Na3CaFe2P3O12 (space group #63); r2SCAN+U; bulk modulus B: 96 GPa
Ir5Al3Mn2Be2Se16 (space group #10); r2SCAN; formation energy from the elements: -0.7 eV/atom
Mg2GaAlO5 (space group Ima2); r2SCAN (remark: without LO-TO splitting); maximum zone-center phonon frequency (no LO-TO splitting): 787 cm^-1
V5Si3 (space group I4/mcm), spin-orbit: if heavy; linear response in r2SCAN; electron-phonon coupling parameter λ_el-ph: 0.37
CrZnKO4F (space group #33); r2SCAN; formation energy from the elements: -2.1 eV/atom
Ac2Ge2O7 (space group #2), temperature: 300; r2SCAN; τ_4ph⁻¹/τ_tot⁻¹ for heat-carrying modes (r2SCAN-BTE, T = 300 K): 12.5 %; MFP below which phonons contribute 50% of κ_lat at 300 K (r²SCAN, BTE): 10.0 nm
AlSeBr (space group #160); r2SCAN+rVV10; bulk modulus B: 26 GPa
ZrAuAl (space group F-43m), temperature: 900, bands: hse06, carriers: holes, doping: 19; r2SCAN's bands fitted to HSE06's (with spin-orbit coupling); input bandgap (HSE06+SOC): 0.75 eV
ZrHfCa2S6 (space group #14); r2SCAN; static dielectric constant ε_0: 39
Bi2PtCs6 (space group #166); r2SCAN; net spin moment: 0.0 μB per atom
ZnMgLi5As3 (space group #156), bands: hse06, direction: fastest, kelvin: 300, field: 100, length: 50; ensemble Monte Carlo (on r2SCAN's valleys corrected by HSE06); peak drift velocity v_p of electrons: 1.69 10⁷ cm/s; E-field to attain 90% of max. electron velocity: 27 kV/cm; electron drift velocity reduction from E_peak to 2E_peak: 19 %; electron drift velocity at 100 kV/cm: 1.26 10⁷ cm/s; average energy per electron in an electric field of 100 kV/cm: 0.370 eV; average electron velocity over the first 50 nm at 100 kV/cm: 2.41 10⁷ cm/s
WNiB (space group Pnma), gap: HSE06; r2SCAN, with independent particles; absorber thickness for OD = 3 at λ = 193 nm: 41 nm; real part of the film's complex refractive index at 193 nm: 2.09; Im(ñ) of the film at 193 nm: 2.53
La3Si6N11 (space group #100); r2SCAN; fully quasi-harmonic mean linear thermal expansivity at T = 300 K computed with r2SCAN: 3.2 ppm/K; degree of cancellation of the positive thermal expansivity contribution by negative-γ phonon modes at T = 300 K (r2SCAN meta-GGA): 3 %
Ge17Se3 (space group #51), temperature: 300; r2SCAN (remark: without scattering by electrons); κ_L along the highest-κ direction at 300 K (r2SCAN, BTE): 12.63 W/mK; Tr(κ_L)/3 of the isotopically pure material at 300 K (BTE, r2SCAN functional): 7.54 W/mK; a-axis lattice thermal conductivity at 300 K (r2SCAN, phonon BTE): 12.63 W/mK; phonon thermal conductivity along b at 300 K from r²SCAN Boltzmann transport calculations: 5.73 W/mK; c-axis lattice thermal conductivity at 300 K from the Boltzmann transport equation with r2SCAN: 2.27 W/mK
GaZnDy (space group #194); r2SCAN (remark: 4f levels left out); calculated band gap: 0.0 eV
CsK8Br (space group P3m1), (01-13) surface; r2SCAN+rVV10; surface energy: 0.1 J m⁻²
CrFeRb4O8 (space group #11); r2SCANh; formation energy from the elements: -1.8 eV/atom
Cu21OTe16 (space group #6); PBEsol; net spin moment: 0.0 μB per atom
Bi2Ti2O7 (space group P21), (001) surface; r2SCAN; ionization potential (IP): 6.0 eV
Al2NaKSb8 (space group #31), temperature: 300; r2SCAN+rVV10; c-axis lattice thermal conductivity at 300 K from the Boltzmann transport equation with r2SCAN: 0.49 W/mK
SnAlPO6 (space group #149); r2SCAN; ε_inf: 3.70; min. optical phonon freq. (Γ point): 219 cm^-1; highest zone-centre vibrational frequency including the LO shift: 923 cm^-1
Bi4Ba3O12 (space group #229); PBEsol; G-modulus: 70 GPa; E: 175 GPa
Ti3N (space group R-3c), (11-23) surface; r2SCAN; work function: 4.0 eV
CuNi2Ba2 (space group #186); r2SCAN; formation energy from the elements: 0.0 eV/atom